First-principles data

1. In4HgAs4Se(11-20) surface (space group R3m): RPBE (remark: on (11−20), C next to In, O to As and In, at a higher saddle than the lowest, with the bond at 1.73 Å) CO2 dissociation TS energy (RPBE) 2.35 eV
2. Ga2Fe4Mn2H(112) surface (space group P4/mmm): RPBE (remark: on (112), next to Mn, at a higher saddle than the lowest, with the bond at 1.31 Å) CO2 dissociation TS energy (RPBE) 0.36 eV
3. Co7Mn(111) surface (space group Fm-3m): RPBE (remark: on the Co side of (111), next to Co, at a higher saddle than the lowest, with the bond at 1.55 Å) CO2 dissociation TS energy (RPBE) 0.78 eV
4. Ta5Ge3(213) surface (space group I4/mcm): RPBE (remark: on (213), next to Ta, at a higher saddle than the lowest, with the bond at 1.31 Å) CO2 dissociation TS energy (RPBE) -1.22 eV